compound  symmetry  case  method  result
TlMgSbBr6  P-31c  -  DFT (r2SCAN)  ΔE$_f$ -1.21 eV per atom
tetragonal Ba$_4$Ir$_4$Ga$_2$SiGe  I4mm, tetragonal  keeping the Ca$_4$Ir$_4$Ga$_2$SiGe lattice  r²SCAN+SOC  density of electronic states g(E) within roughly 0.4 eV on either side of the Fermi level 0.502 states/eV per atom
tetragonal Sc$_6$AlSn  P4/mmm, tetragonal  shear strain of +1.5% between the [001] and [100] directions  DFT (r2SCAN)  average nearest-neighbor distance 3.108 Å; minimum first-shell distance around Al 3.090 Å; distance from aluminum to the furthest atom in its first coordination sphere 3.159 Å
Ba2MgSb2  P-3m1  -  DFT (r2SCAN)  ΔE$_f$ -0.82 eV per atom